First-principles data

Crystal; Symmetry; Method; Remark; Mixing energy relative to SrBi2HfO6 and SrBi2HfS6 in the R3 structure [meV atom⁻¹]
SrBi2HfSO5; P1; MACE-MPA-0 (machine-learned potential); doubtful: the cell and its end members may not have kept one structure; -21.12
Bi2HfO2S4Sr; P1; GGA-PBEsol; doubtful: two programs disagree under PBEsol; -6.735